DFT results

A15 Mo₃Sn (ε_biax = +0.8% in the (110) plane) was studied in DFT (PBEsol), where its D(E) averaged from about 0.2 eV below to about 0.2 eV above EF equals 0.602 states/eV per atom, its E_strain equals 2.558 meV per atom and its direction-averaged in-plane stress σip (positive for tension) equals 3.130 GPa. Within DFT (PBEsol), KNa₂Au₃As₂ (R3̄m) is found to have an E_f of -0.4 eV/atom. Within r²SCAN+rVV10, Hf2CoPdGe2 (P3m1) is found to have a volume of 16 Å3/atom. Within MACE-MPA-0 (machine-learned potential), ZrTiCuIn (P4mm) is found to have a G_Hill of 37.56 GPa, an E_Hill of 99.57 GPa, a C11 of 131.4 GPa, a C12 of 68.17 GPa, a C13 of 85.80 GPa and a C33 of 113.5 GPa. Within rev-vdW-DF2, PtN2O2 (R-3m) (+4.5% biaxial strain in the (0001) plane) is found to have an E_strain of 37.05 meV per atom and a direction-averaged in-plane stress σip (positive for tension) of 9.361 GPa. Within PET-OMat-S (machine-learned potential), AgCuIn2Te4 (I-42m) (-1% biaxial strain in the (001) plane) is found to have a volume of 33 Å3/atom. Within evGW0@r²SCAN, NaLiSrSiO₄ (I4̄) (ε_biax = -2% in the (001) plane) is found to have a calculated bandgap of 7.6 eV. Cs₅AgCl₄ (I4/mmm) (keeping the Cs₅AgBr₄ lattice) was studied in GW (G0W0 from r²SCAN), where its calculated bandgap equals 3.8 eV. Within HSE06 hybrid DFT, CaMg₂P₂O₈ (P3̄) (keeping the SrMg₂P₂O₈ lattice) is found to have a calculated smallest valence-to-conduction band gap at the same k-point of 6.528 eV. PbSi3CGe3 (Amm2) (+2.25% biaxial strain in the (010) plane) was studied in HSE12s, where its volume equals 20 Å3/atom. Within DFT (PBEsol), Zr6CN5 (P-31m) is found to have a minimum optical phonon frequency ω_min at the Γ point (imaginary modes negative) of 180.2 cm^-1, a phonon-limited basal-plane resistivity at room temperature of 29.48 μΩ-cm, a ρc (phonon-limited, 300 K) of 13.67 μΩ-cm, a dimensionless electron–phonon coupling λel-ph of 0.375 and an electron MFP at room temperature of 8.848 nm. SrCa4O5 (C2/m) (+1.6% biaxial strain in the (001) plane) was studied in DFT (PBEsol), where its volume equals 15 Å3/atom.